{"compound": "clean Cu₂O(111) surface", "system": "O atom (bonded to C, and to Cu of the surface) of intact adsorbed HCOOH, coverage = 0.81/nm2", "method": "r2SCAN+rVV10", "remark": "another termination may be more stable; the surface is metastable, as it has a lower form; partly dissociated, with a bond stretched by over 18%; includes a rearrangement of the slab", "bond length O-C [Å]": 1.25, "bond length O-Cu (to the surface) [Å]": 1.85, "height above the adsorbate-free surface's top heavy atom [Å]": 1.3}
{"compound": "fluorinated monoclinic HfO2(001), with 7.6 bridging F per nm²", "system": "O atom (bonded to C; one of 4 alike) of intact adsorbed Mo(CO)6, coverage 0.95 per nm²", "method": "r2SCAN+rVV10", "remark": "one of several forms of this termination; the surface is metastable, as it has a lower form", "bond length O-C [Å]": 1.14, "height above the adsorbate-free surface's top heavy atom [Å]": 3.8}
{"compound": "hydroxylated rutile SnO₂(110), 4.7 OH_t and 4.7 OH_b per nm²", "system": "O atom (in C2H5O; bonded to C, and to Sn of the surface; accepting 2 H bonds from O) of the adsorbed product of the step OH* + EtOH → OEt* + H2O, coverage = 0.78/nm2", "method": "r2SCAN+rVV10", "remark": "the product may have lower forms", "bond length O-C [Å]": 1.44, "bond length O-Sn (to the surface) [Å]": 2.02, "shortest hydrogen-bond length from H to its acceptor (accepted from O) [Å]": 1.74, "height above the adsorbate-free surface's top heavy atom [Å]": 0.0}
{"compound": "hydroxylated α-cristobalite SiO₂(101) (single silanols, 4.9 OH/nm²)", "system": "O atom (in C6H15O6Si; bonded to C and Si; accepting an H bond from O; one of 3 alike) of the adsorbed product of the step O-Si(OEt)3* + O3 → O-Si(OEt)2(OCHMe-OOOH)* (earlier: Si(OEt)4 binds at O-H and loses OEt as EtOH), coverage = 0.61/nm2", "method": "r2SCAN+rVV10", "remark": "the product may have lower forms", "bond length O-C [Å]": 1.45, "bond length O-Si [Å]": 1.62, "hydrogen-bond length from H to its acceptor (accepted from O) [Å]": 1.82, "height above the adsorbate-free surface's top heavy atom [Å]": 1.4}
{"compound": "clean AlN(10-10) surface", "system": "O atom (in C4H10AlO; bonded to C and Al, and to Al of the surface) of reacted AlMe2(OiPr) (split into C4H10AlO (on Al and N) and CH3 (on Al)), coverage = 0.59/nm2", "method": "r2SCAN+rVV10", "remark": "other products may be lower", "bond length O-C [Å]": 1.47, "bond length O-Al [Å]": 1.88, "bond length O-Al (to the surface) [Å]": 1.89, "height above the adsorbate-free surface's top heavy atom [Å]": 1.6}
{"compound": "bare monoclinic ZrO2(-111)", "system": "O atom (bonded to C; 5.3 Å above the adsorbate-free surface's top heavy atom) of intact adsorbed W(CO)6, coverage 0.75 per nm²", "method": "r2SCAN+rVV10", "bond length O-C [Å]": 1.15}
{"compound": "fluorinated bixbyite In2O3(111), with 3.4 bridging F per nm²", "system": "O atom (in CHO2; bonded to C, and to In of the surface; one of 2 alike) of reacted HCOOH (split into CHO2 (on In) and H (on O)), coverage 0.56 per nm²", "method": "r2SCAN+rVV10", "remark": "other products may be lower", "bond length O-C [Å]": 1.25, "bond length O-In (to the surface) [Å]": 2.21, "height above the adsorbate-free surface's top heavy atom [Å]": 0.4}
{"compound": "bare α-Al2O3(0001)", "system": "O atom (bonded to C; one of 3 alike) of intact adsorbed dicobalt hexacarbonyl tert-butylacetylene, coverage 0.73 per nm²", "method": "r2SCAN+rVV10", "remark": "a bond of the surface opens", "bond length O-C [Å]": 1.14, "height above the adsorbate-free surface's top heavy atom [Å]": 5.3}